Simulation summary

We ran r²SCAN+rVV10 on monoclinic CsNaSb2S4 (P2/c) and found that its net magnetic moment is 0.00 μB/atom.

We ran optB86b-vdW on LiOs2O2Br4 (Cm) and found that its volume is 19.9 Å³/atom.

When hexagonal YAlGe (P6_3/mmc) is calculated with r2SCAN, the net magnetic moment is 0.00 μB/atom.

When tetragonal sodium thiophosphate is calculated with r2SCAN, the density is 2.22 g/cm³, the energy above competing phases is -46 meV/atom and the cohesive energy is 3.36 eV/atom. Experiment gives Na3PS4 (cubic, I-43m) a density of 2.2 g/cm³ (approximate value).

We ran r2SCAN on Sc2WO6 (Pnma) and found that its volume is 11.9 Å³/atom.

When tetragonal ZnSi5P4 (I4/m) is calculated with r2SCAN, the formation energy is 0.17 eV/atom.

We ran r2SCAN on orthorhombic LiBiO2 (Ibam) and found that its electronic permittivity by r2SCAN is 4.75.

When Zr4RhAs (I422) is calculated with r2SCAN, the volume is 19.7 Å³/atom.

We ran r²SCAN+rVV10 on Na2ScH4 (R-3m) and found that its least plasma energy over polarisations is 0.89 eV, its share of sunlight that a flat surface absorbs is 66 %, its plasmonic quality −ε1/ε2 at 633 nm is 0.00 and its reflectance at 633 nm is 28 %.

When cubic Li2ZnGa (F-43m) is calculated with PBEsol, the logarithmic mean energy of the phonons that couple is 18.8 meV, the London penetration depth without defects is 31 nm, the coherence length without defects is 11129 nm and the product of λ and the phonons' mean square energy is 233 meV².

When antiperovskite Sr3SnO is calculated with r2SCAN, the formation energy is -1.70 eV/atom.

When orthorhombic PdAu2O4 (Cmmm) is calculated with r2SCAN, the energy above competing phases is 42 meV/atom.

When Na2MnI2Br2 (Cmmm) is calculated with r²SCAN+U, averaged at 300 K, the mean hole mass is 1.01 mₑ.

We ran r²SCAN, for the best-conducting or the mean polarisation on cubic ThRu2Al (Fm-3m) and found that its energy of the lowest plasmon for the best-conducting or the mean polarisation is 15.65 eV.

We ran r2SCAN on hexagonal platinum monoboride (PtB) (P6_3/mmc) and found that its formation energy is -0.14 eV/atom.

When hexagonal KCuTe (P6_3/mmc) is calculated with r²SCAN+rVV10, the net magnetic moment is 0.00 μB/atom.

When Re4Tc (P63/mmc) is calculated with r2SCAN, the volume is 14.6 Å³/atom.

We ran r2SCAN on TlBO3 (R-3c) and found that its density-of-states mass of the electrons is 0.37 mₑ, its electron mass in the lightest direction is 0.29 mₑ, its electron mass in the heaviest direction is 0.61 mₑ, its electrons' distance to the next band at their edge is 3.45 eV, its density-of-states mass of the holes is 4.25 mₑ and its hole mass in the lightest direction is 1.26 mₑ.

We ran r2SCAN on alpha-dipotassium ditelluride and found that its density is 3.21 g/cm³, its energy above competing phases is -12 meV/atom and its cohesive energy is 2.58 eV/atom.

We ran linear response in PBEsol on BaPtSi3 (I4mm) and found that its electron-phonon coupling λ is 0.46. In experiments on it, the electron–phonon coupling constant is 0.5 (BaNiSn3 type, by McMillan's formula, assuming mu* = 0.13).

When orthorhombic Y2Al (Pnma) is calculated with r2SCAN, the width of the hyperbolic range of photon energy is 0.00 eV, the chroma C* is 5, the lightness L* is 78, the redness a* is -1, the yellowness b* is 5 and the least plasma energy over polarisations is 2.07 eV.

When Li3Ti4(N3)N6 (C2/m) is calculated with r²SCAN+D4, the net magnetic moment is 0.00 μB/atom.

When KNbO3 (R-3) is calculated with r2SCAN, the density is 3.93 g/cm³, the energy above competing phases is 31 meV/atom and the cohesive energy is 5.91 eV/atom. When KNbO3 (orthorhombic, Amm2) is measured, the density is 4.617 g/cm³.

We ran r2SCAN on CaInAlS4 (I-4) and found that its density is 3.08 g/cm³.